At the r²SCAN+SOC level, Bi substituting for Te (BiTe) in rock-salt SnTe (1 of 16 replaced) (remark: doubtful: it includes the strain energy of another functional's geometry) shows a substitution energy E_sub of 1.06 eV.
According to r²SCAN+rVV10, Pb substituting for Al in Ti2IrPtCu2Al2 (P-4m2) (1 in 8) has a substitution energy E_sub of 2.17 eV.
At the r²SCAN level, Ga substituting for Pb (GaPb) (site 2 of 4) in Cd2Pb4SnTe7 (Cm) (1 of 12 replaced) shows a substitution energy E_sub of 0.90 eV.
According to HSE, Rh substituting for Pt (RhPt) (site 3 of 3) in AlPt3 (P4/mbm) (1 of 24 replaced) has a substitution energy E_sub of 0.22 eV.
According to r²SCAN+rVV10, Sb substituting for Se (Sb_Se) (site 1 of 2) in Mo2Se2Te4V (P3m1) (1 of 8 replaced) has a substitution energy E_sub of 1.64 eV.
According to HSE, Br substituting for Cl (BrCl) (site 2 of 2) in CaCl6Na2Pb (R3) (1 of 18 replaced) has a substitution energy E_sub of 0.39 eV.
According to r²SCAN, Nb substituting for Ta (12-fold site) in Ta3B2 (P4/mbm) (1 in 24) has a substitution energy E_sub of 0.05 eV.
At the BEEF-vdW level, Ni substituting for Ru (NiRu) (next to 1 Hf and 7 Sc) in HfRu3Sc2 (P-3m1) (1 of 18 replaced) (remark: doubtful: it includes the strain energy of another functional's geometry) shows a substitution energy E_sub of -0.16 eV.
According to r²SCAN, B substituting for Ga (BGa) in Al2GaIn3N6 (R3) (1 of 4 replaced) has a substitution energy E_sub of 1.78 eV.
According to r²SCAN, Zn substituting for Pd (ZnPd) (site 2 of 4) in AgBi2Pd9 (P4/mmm) (1 of 18 replaced) has a substitution energy E_sub of -0.24 eV.
At the PBEsol+D3(BJ) level, Si substituting for Ga (next to 1 P and 3 Sb) in Ga4Al2P3Sb3 (Pm) (1 in 8) (remark: doubtful: it includes the strain energy of another functional's geometry) shows a substitution energy E_sub of 0.84 eV.
At the HSE level, Sn substituting for Si (SnSi) in Ca2Pt6Si3 (P31m) (1 of 9 replaced) shows a substitution energy E_sub of 1.05 eV.
At the SCAN+rVV10 level, Cr substituting for Sn in Sr2SnO4 (P42/ncm) (1 in 4) (remark: doubtful: it includes the strain energy of another functional's geometry) shows a substitution energy E_sub of -0.77 eV.
At the vdW-DF-C09 level, Hf substituting for Y (HfY) in LaRu2YZn (Cm) (1 of 6 replaced) (remark: doubtful: it includes the strain energy of another functional's geometry) shows a substitution energy E_sub of 0.23 eV.
At the MS-B86bl level, Mn substituting for Fe (Mn_Fe) in FeNb2V3 (R-3m) (1 of 4 replaced) (remark: doubtful: it includes the strain energy of another functional's geometry) shows a substitution energy E_sub of -0.18 eV.
At the GGA-PBEsol level, Pb substituting for Ga (PbGa) (site 3 of 3) in AlAs2Ga3Sb2 (Pm) (1 of 12 replaced) (remark: doubtful) shows a substitution energy E_sub of 1.42 eV.